DFT results

1. Sc2Pd8Au (space group C2/m): r2SCAN reflectance at a wavelength of 450 nm 56 %, reflectance at a wavelength of 550 nm 56 %, reflectance at a wavelength of 633 nm 58 %, reflectance at a wavelength of 650 nm 58 %
2. Sc2In3Ga3 (space group Pmmm): r2SCAN reflectance at a wavelength of 450 nm 65 %, reflectance at a wavelength of 550 nm 71 %, reflectance at a wavelength of 633 nm 71 %, reflectance at a wavelength of 650 nm 71 %
3. Ca3MgGa (space group Pm-3m): r2SCAN reflectance at a wavelength of 450 nm 50 %, reflectance at a wavelength of 550 nm 51 %, reflectance at a wavelength of 633 nm 63 %, reflectance at a wavelength of 650 nm 67 %
4. La2Ir4GaGe3 (space group P-4m2): r2SCAN reflectance at a wavelength of 450 nm 44 %, reflectance at a wavelength of 550 nm 49 %, reflectance at a wavelength of 633 nm 50 %, reflectance at a wavelength of 650 nm 50 %
5. ScHfSnC (space group P-3m1): r2SCAN reflectance at a wavelength of 450 nm 47 %, reflectance at a wavelength of 550 nm 51 %, reflectance at a wavelength of 633 nm 52 %, reflectance at a wavelength of 650 nm 53 %
6. IrPdGe2 (space group Pmn21): r2SCAN reflectance at a wavelength of 450 nm 49 %, reflectance at a wavelength of 550 nm 50 %, reflectance at a wavelength of 633 nm 50 %, reflectance at a wavelength of 650 nm 51 %
7. Rh2ZrGa (space group Fm-3m): r2SCAN reflectance at a wavelength of 450 nm 45 %, reflectance at a wavelength of 550 nm 37 %, reflectance at a wavelength of 633 nm 48 %, reflectance at a wavelength of 650 nm 48 %
8. Pd8GaSn2 (space group Immm): r2SCAN reflectance at a wavelength of 450 nm 50 %, reflectance at a wavelength of 550 nm 57 %, reflectance at a wavelength of 633 nm 61 %, reflectance at a wavelength of 650 nm 62 %
9. CuTi4S8 (space group R-3m): r2SCAN reflectance at a wavelength of 450 nm 31 %, reflectance at a wavelength of 550 nm 38 %, reflectance at a wavelength of 633 nm 38 %, reflectance at a wavelength of 650 nm 39 %
10. Y2Mg2Pd3 (space group C2/m): r2SCAN reflectance at a wavelength of 450 nm 45 %, reflectance at a wavelength of 550 nm 52 %, reflectance at a wavelength of 633 nm 62 %, reflectance at a wavelength of 650 nm 63 %
11. MgIn4SnS8 (space group R3m): r2SCAN reflectance at a wavelength of 450 nm 29 %, reflectance at a wavelength of 550 nm 22 %, reflectance at a wavelength of 633 nm 22 %, reflectance at a wavelength of 650 nm 21 %
12. EuGe2-type CaSi2 (space group P-3m1): r2SCAN reflectance at a wavelength of 450 nm 39 %, reflectance at a wavelength of 550 nm 46 %, reflectance at a wavelength of 633 nm 44 %, reflectance at a wavelength of 650 nm 44 %